Simulation summary

Calculations on HfZr2TiO8 (I-4) with DFT-PBE yield a V/N of 11.2 Å³ per atom.
With DFT-PBE, we obtain for MnFeNi (Cm, No. 8) (-1.5% [010] uniaxial strain) a V/N of 10.9 Å³ per atom.
With DFT-PBE, we obtain for Pb5C3Ge2 (R3m) (at 1 GPa) a calculated E_g of 0.00 eV.
With DFT (LDA), we obtain for AuSbSSe (R3m) (at 3 GPa) a calculated E_g of 0.36 eV.